{"compound": "C18H54B2P2Si4", "space_group": "P-1", "method": "r2SCAN+rVV10", "C–H nearest-neighbor distance [Å]": 1.09, "B–H nearest-neighbor distance [Å]": 1.21, "C–P nearest-neighbor distance [Å]": 1.81, "Si–C nearest-neighbor distance [Å]": 1.87}
{"compound": "ZnAgTa2", "space_group": "Cmm2", "method": "r2SCAN", "Ag–Zn nearest-neighbor distance [Å]": 2.72, "Ta–Zn nearest-neighbor distance [Å]": 2.77, "minimum Ta–Ta interatomic distance [Å]": 2.80}
{"compound": "Ga2InAu3", "space_group": "P21/m", "method": "r2SCAN", "Au–Ga nearest-neighbor distance [Å]": 2.61, "Au–In nearest-neighbor distance [Å]": 2.83}
{"compound": "VLiKCl6", "space_group": "C2", "method": "r2SCAN+U+rVV10", "V–Cl nearest-neighbor distance [Å]": 2.31, "Li–Cl nearest-neighbor distance [Å]": 2.47, "K–Cl nearest-neighbor distance [Å]": 3.07}
{"compound": "NiEuB3O7", "space_group": "Cmme", "method": "r2SCAN+U", "B–O nearest-neighbor distance [Å]": 1.41, "Ni–O nearest-neighbor distance [Å]": 1.96, "Eu–O nearest-neighbor distance [Å]": 2.47}
{"compound": "Al3Pd2Rh", "space_group": "P4/mmm", "method": "r2SCAN", "Rh–Al nearest-neighbor distance [Å]": 2.59, "Pd–Al nearest-neighbor distance [Å]": 2.63}
{"compound": "FeCr3", "space_group": "Cmmm", "method": "r2SCAN", "Cr–Fe nearest-neighbor distance [Å]": 2.53, "minimum Cr–Cr interatomic distance [Å]": 2.57}
{"compound": "Cs5ScO4", "space_group": "Pmmn", "method": "r2SCAN+rVV10", "Sc–O nearest-neighbor distance [Å]": 2.01, "Cs–O nearest-neighbor distance [Å]": 2.80}
{"compound": "CaYAuSe3", "space_group": "Cmcm", "method": "r2SCAN", "Au–Se nearest-neighbor distance [Å]": 2.57, "Y–Se nearest-neighbor distance [Å]": 2.89, "Ca–Se nearest-neighbor distance [Å]": 3.00}
{"compound": "Ra2AsCl", "space_group": "R-3m", "method": "r2SCAN+rVV10", "Ra–As nearest-neighbor distance [Å]": 3.33, "Ra–Cl nearest-neighbor distance [Å]": 3.47}
{"compound": "PtSeS", "space_group": "P21/m", "method": "r2SCAN+rVV10", "Pt–S nearest-neighbor distance [Å]": 2.39, "Pt–Se nearest-neighbor distance [Å]": 2.49}
{"compound": "PdPt2Ag", "space_group": "P4/mmm", "method": "r2SCAN", "Pd–Ag nearest-neighbor distance [Å]": 2.77, "minimum Pt–Pt interatomic distance [Å]": 2.77}